First-principles data

| formula | symmetry | functional | remark | bulk-to-shear modulus ratio | longitudinal wave speed c_L [km/s] | transverse elastic wave velocity v_t [km/s] | v_m [km/s] | Debye temperature (Θ_D) [K] | minimal lattice thermal conductivity (k_min) [W m⁻¹ K⁻¹] |
|---|---|---|---|---|---|---|---|---|---|
| barium calcium vanadium oxide Ba2CaV2O8 | R-3m, #166 | r2SCAN meta-GGA | - | 2.64 | 5.22 | 2.62 | 2.94 | 354 | 0.95 |
| Zr3Zn2 intermetallic | P4/mmm, #123 | r2SCAN meta-GGA | metallic, and in good metals electrons carry most of the heat | 2.22 | 5.01 | 2.66 | 2.97 | 329 | 0.79 |
| MgRhCuIn | F-43m | r2SCAN meta-GGA | metallic, and in good metals electrons carry most of the heat | 3.36 | 4.60 | 2.12 | 2.39 | 285 | 0.79 |
| lithium tetraamidoaluminate | P2_1/c, #14 | r²SCAN+rVV10 | - | 1.71 | 4.58 | 2.62 | 2.92 | 427 | 1.3 |
| Sn4Sb2P | R-3m, #166 | r²SCAN+rVV10 | metallic, and in good metals electrons carry most of the heat | 1.47 | 3.84 | 2.29 | 2.54 | 252 | 0.52 |
| nickel zinc boride Ni21Zn2B20 | I4/mmm, #139 | r2SCAN meta-GGA | metallic, and in good metals electrons carry most of the heat | 2.50 | 7.33 | 3.75 | 4.20 | 615 | 2.0 |
| Sc2B3C | Pmm2, #25 | r2SCAN meta-GGA | metallic, and in good metals electrons carry most of the heat | 0.98 | 11.4 | 7.47 | 8.18 | 1152 | 3.3 |
| lanthanum palladium scandium telluride LaPdScTe3 | P2_1/m, #11 | r²SCAN+rVV10 | metallic, and in good metals electrons carry most of the heat | 2.35 | 3.57 | 1.86 | 2.08 | 206 | 0.45 |
| magnesium indium vanadium oxide MgInVO4 | P4_1, #76 | r²SCAN+U | - | 2.37 | 6.98 | 3.63 | 4.06 | 532 | 1.5 |
| rubidium lithium tantalum oxide RbLi6TaO6 | R-3m, #166 | r2SCAN meta-GGA | - | 1.61 | 6.28 | 3.66 | 4.06 | 559 | 1.6 |
| C8H8Ag2N4O5S | P-1 | r²SCAN+rVV10 | - | 3.94 | 4.19 | 1.82 | 2.06 | 286 | 0.95 |
| Ba4Mg3Ag intermetallic | P4/mmm, #123 | r2SCAN meta-GGA | metallic, and in good metals electrons carry most of the heat | 1.71 | 2.92 | 1.68 | 1.86 | 162 | 0.30 |
| calcium yttrium manganese germanide CaYMn4Ge4 | P4/mmm, #123 | r2SCAN meta-GGA | metallic, and in good metals electrons carry most of the heat | 1.49 | 4.95 | 2.95 | 3.26 | 367 | 0.86 |
| Ba2Rh5Sn4 intermetallic | Fmmm, #69 | r2SCAN meta-GGA | metallic, and in good metals electrons carry most of the heat | 2.23 | 4.17 | 2.21 | 2.47 | 258 | 0.59 |
| manganese tin sulfide MnSn3S6 | P2_1/m, #11 | r2SCAN meta-GGA | - | 2.08 | 4.04 | 2.19 | 2.44 | 258 | 0.59 |
| ordered Cd0.5Zn0.5Te | Cm, #8 | r²SCAN+rVV10 | - | 2.64 | 3.49 | 1.75 | 1.96 | 185 | 0.39 |